Computed values

transition-state theory on r2SCAN+rVV10 with PBEsol's prefactor gives a single Cu adatom at an A step (with a square microfacet) of Ru(0001) (remark: this method missed its lab check on barriers; the slab's magnetism may be an artefact) a hopping rate per path along the step edge, at its foot, at 25 °C of 4600 s⁻¹, a hopping rate per path along the step edge, at its foot, at 100 °C of 310000 s⁻¹, a hopping rate per path along the step edge, at its foot, at 250 °C of 3.7e+07 s⁻¹ and a hopping rate per path along the step edge, at its foot, at 400 °C of 5.2e+08 s⁻¹.